Calculated properties

crystal  symmetry  method  result
SrCaMg2Si2  P-3m1  r2SCAN meta-GGA  ρλ along the worst axis 108 ×10⁻¹⁶ Ω m²
intermetallic Mg8PdCu2  Immm  r2SCAN meta-GGA  ρλ along the worst axis 14.2 ×10⁻¹⁶ Ω m²
intermetallic La3RuGa  Pnma  r2SCAN meta-GGA  ρλ along the worst axis 64.2 ×10⁻¹⁶ Ω m²
Zr3AuAl3Si2 (zirconium gold aluminum silicide)  P-62m  r2SCAN meta-GGA  ρλ along the worst axis 36.2 ×10⁻¹⁶ Ω m²
TbOs2Si2 (terbium osmium silicide)  I4/mmm  r2SCAN meta-GGA  ρλ along the worst axis 14.5 ×10⁻¹⁶ Ω m²
intermetallic La6Ru2Zn  C2/m  r2SCAN meta-GGA  ρλ along the worst axis 23.5 ×10⁻¹⁶ Ω m²
Cs3Sc2ThTe6  C2/m  r2SCAN+rVV10  ρλ along the worst axis 98.1 ×10⁻¹⁶ Ω m²
Sc5CuIn4  P4/mmm  r2SCAN meta-GGA  ρλ along the worst axis 31.7 ×10⁻¹⁶ Ω m²; transport spin polarization Pt -3 %
intermetallic Sc5RhIr4  P4/mmm  r2SCAN meta-GGA  ρλ along the worst axis 35.6 ×10⁻¹⁶ Ω m²
La2Rh4ZnP3 (lanthanum rhodium zinc phosphide)  P-4m2  r2SCAN meta-GGA  ρλ along the worst axis 55.0 ×10⁻¹⁶ Ω m²
intermetallic HfNbBi  C2/m  r2SCAN meta-GGA  ρλ along the worst axis 38.8 ×10⁻¹⁶ Ω m²
intermetallic Y2Pt4GaSn3  P-4m2  r2SCAN meta-GGA  ρλ along the worst axis 26.2 ×10⁻¹⁶ Ω m²